{"formula": "ordered Al1.5Ga0.5NP", "sg": "Cmm2, no. 35", "xc": "HSE06", "bulk modulus [GPa]": 129}
{"formula": "TlHI2", "sg": "C2/c, no. 15", "xc": "rVV10", "bulk modulus [GPa]": 14}
{"formula": "RbInGeBr6", "sg": "P312, no. 149", "xc": "PBEsol", "bulk modulus [GPa]": 12}
{"formula": "HfNiZn2", "sg": "F-43m", "xc": "HSE06", "bulk modulus [GPa]": 132}
{"formula": "scandium diboride", "sg": "P6/mmm, no. 191", "case": "on the lattice of AlB2", "xc": "PET-OMAD-S (machine-learned potential)", "bulk modulus [GPa]": 305}
{"formula": "BaAlGaPo4", "sg": "I222, no. 23", "xc": "PET-MAD-S 1.6 (machine-learned potential)", "bulk modulus [GPa]": 22}
{"formula": "Y2CuAl", "sg": "P4/mmm, no. 123", "xc": "HSE12s", "bulk modulus [GPa]": 65}
{"formula": "V2FePd5", "sg": "I4/mmm, no. 139", "xc": "SevenNet-0 (machine-learned potential)", "bulk modulus [GPa]": 165}
{"formula": "Zr2InN", "sg": "R3m", "xc": "PBEsol", "bulk modulus [GPa]": 143}
{"formula": "SrMg5", "sg": "F-43m, no. 216", "xc": "PBEsol", "bulk modulus [GPa]": 30}
{"formula": "ordered Cs2ZnSn0.5Si0.5", "sg": "Amm2, no. 38", "xc": "HISS", "bulk modulus [GPa]": 13}
{"formula": "Cs2AuCl", "sg": "R-3m", "xc": "SevenNet-0 (machine-learned potential)", "bulk modulus [GPa]": 10}